Computed values

| Crystal | System | Functional | Remark | Result |
|---|---|---|---|---|
| a Ga vacancy near the interface of Al2O3 on As-terminated In0.5Ga0.5As(001) | 8.4 Å into the In0.5Ga0.5As from interface 2, the lower As-terminated (001) face of In0.5Ga0.5As against Al2O3, at a site bonded to 4 As, Fermi level at the VBM of In0.5Ga0.5As, against α-Ga | HSE06 | one site in one model; the defect moves or rebonds away from this site; a hybrid's energy for a metal is a doubtful reference; not checked against measurements | defect formation energy in charge state 0 3.51 eV |
| reaction Ru(acac)* + H* → Ru* + Hacac* on Al/Ru-terminated RuAl(110) | Hacac: acetylacetone (enol), acac: acetylacetonate | harmonic transition-state theory on optB88-vdW//rev-vdW-DF2 | the same calculation in rev-vdW-DF2 missed its lab check on barriers; the saddle is only one stage's, and another may be higher; a much lower path may exist; DFT didn't follow the whole path | log10 of the forward rate constant in site⁻¹ s⁻¹ at 200 °C and unit coverages -8.3; log10 of the forward rate constant in site⁻¹ s⁻¹ at 300 °C and unit coverages -4.6; log10 of the forward rate constant in site⁻¹ s⁻¹ at 400 °C and unit coverages -2.0; log10 of the site-normalized backward rate constant in s⁻¹ at unit coverages, 300 °C 3.6 |